Computed values

Calculations on Ga2AlAsP4 [Amm2] with DFT-r2SCAN yield a volume of 21 Å³/atom.
Calculations on SrSnC [P4/nmm, no. 129] with optB88-vdW yield a density of states within about 0.2 eV of the Fermi level of 0.338 states/eV per atom.
With SevenNet-0 (machine-learned potential), we obtain for Ru3Al2Si [P4/mmm] a formation energy of -0.7 eV/atom.
With TM, we obtain for AuCuIn2Te4 [I-42m, no. 121] a formation energy of -0.1 eV/atom.
With PET-OMat-S (machine-learned potential), we obtain for BGa2As2Sb [P3m1] a formation energy of -0.1 eV/atom.
Calculations on CsAuH3 [I4/mmm, no. 139] with optPBE-vdW yield an elastic constant C33 of 24.40 GPa, an elastic constant C44 of 7.77 GPa, a Poisson's ratio (Hill average) of 0.260, a longitudinal speed of sound in a polycrystal of 2.050 km/s, a transverse speed of sound in a polycrystal of 1.167 km/s and an elastic Debye temperature of 144.1 K.
With r2SCAN+rVV10, we obtain for IrRh7 [Fm-3m] a calculated band gap of 0.0 eV.
Calculations on WMoSi4 [P4/nmm, no. 129] with DFT-PBEsol yield a resistivity at 300 K of 14 μΩ cm.